Simulation summary

When Mn₁₁Fe(PO₄)₁₂ in Pm is calculated with r2SCAN+U, the valence-band effective DOS at 300 K is 9.8e+19 per cm³, the splitting between the top valence band and the next same-spin band is 0.04 eV and the absolute energy difference between the majority- and minority-spin VBMs is 0.03 eV. We ran r2SCAN+U on MnBO3 in C2/c and found that its valence-band effective DOS at 300 K is 7.7e+19 per cm³, its splitting between the top valence band and the next same-spin band is 1.06 eV and its absolute energy difference between the majority- and minority-spin VBMs is 1.26 eV. When NaCuUS₃ in Cmcm is calculated with r2SCAN, the valence-band effective DOS at 300 K is 5.3e+20 per cm³, the splitting between the top valence band and the next same-spin band is 0.00 eV and the absolute energy difference between the majority- and minority-spin VBMs is 0.80 eV. When RbSrVBr₆ in P3̄1c is calculated with r2SCAN+U+rVV10, the valence-band effective DOS at 300 K is 6.6e+20 per cm³, the splitting between the top valence band and the next same-spin band is 0.00 eV and the absolute energy difference between the majority- and minority-spin VBMs is 0.43 eV. We ran r2SCAN+rVV10 on C₁₂H₂₀CuN₁₀O₆ in P1̄ and found that its valence-band effective DOS at 300 K is 6.7e+20 per cm³, its splitting between the top valence band and the next same-spin band is 0.27 eV and its absolute energy difference between the majority- and minority-spin VBMs is 0.28 eV. When Cs₄PaSe₄ in I4̄2m is calculated with r2SCAN+rVV10, the valence-band effective DOS at 300 K is 1e+21 per cm³, the splitting between the top valence band and the next same-spin band is 1.56 eV and the absolute energy difference between the majority- and minority-spin VBMs is 1.58 eV. We ran r2SCAN+rVV10 on CeSe₂Br₂ in P1̄ and found that its valence-band effective DOS at 300 K is 5.2e+20 per cm³ and its energy separation between the two highest valence bands is 0.37 eV. When C₁₀H₁₂MnN₂O₈S₂ in P2₁/c is calculated with r2SCAN+rVV10, the valence-band effective DOS at 300 K is 7.5e+20 per cm³, the splitting between the top valence band and the next same-spin band is 0.00 eV and the absolute energy difference between the majority- and minority-spin VBMs is 2.26 eV. We ran r2SCAN+rVV10 on Ce(SO4)2·4H2O in Fddd and found that its valence-band effective DOS at 300 K is 1.6e+21 per cm³ and its energy separation between the two highest valence bands is 0.00 eV. We ran r2SCAN on CsEu(SeO4)2 in R-3 and found that its valence-band effective DOS at 300 K is 1.3e+21 per cm³, its splitting between the top valence band and the next same-spin band is 0.00 eV and its absolute energy difference between the majority- and minority-spin VBMs is 0.23 eV. When Li₂InVF₆ in P1 is calculated with r2SCAN+U, the valence-band effective DOS at 300 K is 4.3e+20 per cm³, the splitting between the top valence band and the next same-spin band is 0.02 eV and the absolute energy difference between the majority- and minority-spin VBMs is 0.64 eV. When Na₂LiCrF₆ in P2₁/c is calculated with r2SCAN+U, the valence-band effective DOS at 300 K is 5.8e+20 per cm³, the splitting between the top valence band and the next same-spin band is 0.00 eV and the absolute energy difference between the majority- and minority-spin VBMs is 2.38 eV. We ran r2SCAN+U on Cs3MoF6 in I4/mmm and found that its valence-band effective DOS at 300 K is 1.1e+21 per cm³ and its splitting between the top valence band and the next same-spin band is 0.14 eV. We ran r2SCAN+U on SrCd₂MnF₈ in I4̄ and found that its valence-band effective DOS at 300 K is 9.8e+20 per cm³, its splitting between the top valence band and the next same-spin band is 0.01 eV and its absolute energy difference between the majority- and minority-spin VBMs is 1.69 eV. We ran r2SCAN on Na₂PuF₆ in Immm and found that its valence-band effective DOS at 300 K is 6.7e+20 per cm³, its splitting between the top valence band and the next same-spin band is 0.41 eV and its absolute energy difference between the majority- and minority-spin VBMs is 2.13 eV. We ran r2SCAN+U+rVV10 on Rb₃V₂Br₉ in P6₃/mmc and found that its valence-band effective DOS at 300 K is 1.9e+20 per cm³, its splitting between the top valence band and the next same-spin band is 0.00 eV and its absolute energy difference between the majority- and minority-spin VBMs is 0.43 eV. We ran r2SCAN+rVV10 on C₂₀H₁₈F₄N₂NiO₆ in P1̄ and found that its valence-band effective DOS at 300 K is 6.3e+20 per cm³, its splitting between the top valence band and the next same-spin band is 0.15 eV and its absolute energy difference between the majority- and minority-spin VBMs is 0.25 eV. We ran r2SCAN+U on Ag2NiFeF7 in Imma and found that its valence-band effective DOS at 300 K is 4.4e+20 per cm³, its splitting between the top valence band and the next same-spin band is 0.00 eV and its absolute energy difference between the majority- and minority-spin VBMs is 0.04 eV. We ran r2SCAN+U on Rb₂NaMnO₄ in P2₁/m and found that its valence-band effective DOS at 300 K is 4.4e+20 per cm³, its splitting between the top valence band and the next same-spin band is 0.00 eV and its absolute energy difference between the majority- and minority-spin VBMs is 1.15 eV. When NH4VO(PO4)·H2O in P21 is calculated with r2SCAN+U+rVV10, the valence-band effective DOS at 300 K is 1.6e+21 per cm³, the splitting between the top valence band and the next same-spin band is 0.00 eV and the absolute energy difference between the majority- and minority-spin VBMs is 1.42 eV. When NaAgMnI4 in I-4 is calculated with r2SCAN+U+rVV10, the valence-band effective DOS at 300 K is 7.9e+19 per cm³, the splitting between the top valence band and the next same-spin band is 0.00 eV and the absolute energy difference between the majority- and minority-spin VBMs is 0.33 eV. We ran r2SCAN+rVV10 on CuMg₃Cl₈ in C2/m and found that its valence-band effective DOS at 300 K is 1.9e+20 per cm³ and its splitting between the top valence band and the next same-spin band is 0.24 eV. We ran r2SCAN+U on Li4Mn3Fe3Sb2O16 in P1 and found that its valence-band effective DOS at 300 K is 1e+20 per cm³, its splitting between the top valence band and the next same-spin band is 0.17 eV and its absolute energy difference between the majority- and minority-spin VBMs is 0.73 eV. We ran r2SCAN+U+rVV10 on Rb2Mn3Br8 in R-3m and found that its valence-band effective DOS at 300 K is 9e+19 per cm³, its splitting between the top valence band and the next same-spin band is 0.03 eV and its absolute energy difference between the majority- and minority-spin VBMs is 0.62 eV. We ran r2SCAN+U on Mn₃O₄F₂ in C2/m and found that its valence-band effective DOS at 300 K is 2.9e+20 per cm³, its splitting between the top valence band and the next same-spin band is 0.01 eV and its absolute energy difference between the majority- and minority-spin VBMs is 0.04 eV. We ran r2SCAN on Rb3K2PuO6 in C2/m and found that its valence-band effective DOS at 300 K is 6.3e+20 per cm³, its splitting between the top valence band and the next same-spin band is 0.00 eV and its absolute energy difference between the majority- and minority-spin VBMs is 0.07 eV. When C₁₁H₁₀ClCuN₃O₂ in P1̄ is calculated with r2SCAN+rVV10, the valence-band effective DOS at 300 K is 2.7e+20 per cm³, the splitting between the top valence band and the next same-spin band is 0.01 eV and the absolute energy difference between the majority- and minority-spin VBMs is 0.17 eV. We ran r2SCAN on Li6Zr6HCl18 in P1 and found that its valence-band effective DOS at 300 K is 1.2e+21 per cm³, its splitting between the top valence band and the next same-spin band is 0.00 eV and its absolute energy difference between the majority- and minority-spin VBMs is 0.05 eV. We ran r2SCAN on CaLa2IrO6 in P21/c and found that its valence-band effective DOS at 300 K is 4.8e+20 per cm³, its splitting between the top valence band and the next same-spin band is 0.00 eV and its absolute energy difference between the majority- and minority-spin VBMs is 0.17 eV. When LaCeH₂I₄ in P6̄m2 is calculated with r2SCAN+rVV10, the valence-band effective DOS at 300 K is 2.6e+20 per cm³, the splitting between the top valence band and the next same-spin band is 1.66 eV and the absolute energy difference between the majority- and minority-spin VBMs is 1.61 eV. We ran r2SCAN+rVV10 on KCuPu₂Cl₈ in P1̄ and found that its valence-band effective DOS at 300 K is 7.6e+20 per cm³, its splitting between the top valence band and the next same-spin band is 0.00 eV and its absolute energy difference between the majority- and minority-spin VBMs is 0.13 eV. We ran r2SCAN+U on bismuth nickel manganese oxide in C2/c and found that its valence-band effective DOS at 300 K is 1e+20 per cm³, its splitting between the top valence band and the next same-spin band is 0.00 eV and its absolute energy difference between the majority- and minority-spin VBMs is 0.08 eV.